- IrNi2CuAl2 (P-4m2): MACE-MPA-0 (machine-learned potential) volume per atom 15.5 A^3/atom